Calculated properties

Calculations on gaseous MoF5(hmds) (name: (bis(trimethylsilyl)amido)pentafluoromolybdenum) with B2GP-PLYP-D3(BJ)//ωB97X-D3(BJ) (remark: not checked against measurements) yield a vertical ionization energy of 10.32 eV, a vertical electron affinity of 2.65 eV, an adiabatic electron affinity of 3.35 eV and a VDE of the anion of 3.73 eV.
Calculations on gaseous HfCl4(AsH3) (name: (arsine)tetrachlorohafnium) with CCSD(T)//ωB97X-D3(BJ) (remark: not checked against measurements) yield a vertical ionization energy of 10.54 eV, an adiabatic ionization potential of 9.64 eV, a vertical electron affinity of 0.52 eV, an adiabatic electron affinity of 1.05 eV and a VDE of the anion of 1.77 eV.
With CCSD(T)//ωB97X-D3(BJ), we obtain for gaseous SnCl3(NSi2H6) (name: trichloro(disilylamido)tin) (remark: not checked against measurements) a vertical ionization energy of 10.19 eV, a vertical electron affinity of 0.85 eV, an adiabatic electron affinity of 2.20 eV and a VDE of the anion of 3.69 eV.
Calculations on gaseous Hf(OMe)4(OMe2) (name: (dimethyl ether)tetramethoxohafnium) with ωB97M-V//ωB97X-D3(BJ) (remark: not checked against measurements) yield a vertical ionization energy of 9.29 eV and an adiabatic ionisation energy to the rearranged cation of 8.03 eV.
With CCSD(T)//ωB97X-D3(BJ), we obtain for gaseous Mg(OH)(Me-amd) (name: (N,N'-dimethylacetamidinato)(hydroxo)magnesium) (remark: not checked against measurements) a vertical ionization energy of 7.89 eV and an adiabatic ionization potential of 7.65 eV.
With CCSD(T)//ωB97X-D3(BJ), we obtain for gaseous AsCl2(OiPr) (name: dichloro(isopropoxy)arsine) (remark: not checked against measurements) a vertical ionization energy of 10.54 eV, an adiabatic electron affinity of 1.28 eV and a VDE of the anion of 3.42 eV.
With ωB97M-V//ωB97X-D3(BJ), we obtain for gaseous Ni(OH)(dmamp) (name: (1-dimethylamino-2-methyl-2-propoxo)(hydroxo)nickel) (remark: not checked against measurements; spin-contaminated) a vertical ionization energy of 8.58 eV.
With PBE0-D3(BJ)//ωB97X-D3(BJ), we obtain for gaseous BMe2(SiMe3) (name: dimethyl(trimethylsilyl)borane) (remark: not checked against measurements) a vertical ionization energy of 8.63 eV and an adiabatic ionization potential of 7.72 eV.
Calculations on gaseous MgCp(CF3) (name: (cyclopentadienyl)(trifluoromethyl)magnesium) with ωB97M-V//ωB97X-D3(BJ) (remark: not checked against measurements) yield a vertical ionization energy of 9.41 eV, an adiabatic ionization potential of 8.91 eV, an adiabatic electron affinity of 0.36 eV and a VDE of the anion of 1.09 eV.
With ωB97M-V//ωB97X-D3(BJ), we obtain for gaseous LaPhCl2 (name: dichloro(phenyl)lanthanum) (remark: not checked against measurements) a vertical ionization energy of 8.95 eV, an adiabatic ionisation energy to the rearranged cation of 7.48 eV, a vertical electron affinity of 0.93 eV, an adiabatic EA with rearrangement of the anion of 1.07 eV and a VDE of the anion after isomerisation of 1.28 eV.
Calculations on gaseous BMe3(SMe2) (name: (dimethyl sulfide)trimethylboron) with CCSD(T)//ωB97X-D3(BJ) (remark: not checked against measurements) yield a vertical ionization energy of 9.58 eV and an adiabatic ionization potential of 8.51 eV.
With B2GP-PLYP-D3(BJ)//ωB97X-D3(BJ), we obtain for gaseous V(NtBu)I3 (name: (tert-butylimido)triiodovanadium) (remark: not checked against measurements; includes a large, rough spin-orbit shift; spin-contaminated) a vertical ionization energy of 8.67 eV.
Calculations on gaseous TiCl3(dmae) (name: trichloro(2-dimethylaminoethoxo)titanium) with ωB97M-V//ωB97X-D3(BJ) (remark: not checked against measurements) yield a vertical ionization energy of 10.18 eV, an adiabatic ionisation energy to the rearranged cation of 8.21 eV, a vertical electron affinity of 1.74 eV and an adiabatic electron affinity of 2.36 eV.
With CCSD(T)//ωB97X-D3(BJ), we obtain for gaseous ScPhCl2 (name: dichloro(phenyl)scandium) (remark: not checked against measurements) a vertical ionization energy of 9.71 eV, an adiabatic ionisation energy to the rearranged cation of 8.09 eV, a vertical electron affinity of 0.91 eV, an adiabatic EA with rearrangement of the anion of 1.38 eV and a VDE of the anion after isomerisation of 1.68 eV.